{"compound": "AgCdVO4", "space_group": "Fdd2", "method": "DFT (r2SCAN)", "formation energy [eV per atom]": -1.72}
{"compound": "NbMo2Al intermetallic", "space_group": "No. 225", "method": "DFT (r2SCAN)", "formation energy [eV per atom]": -0.05}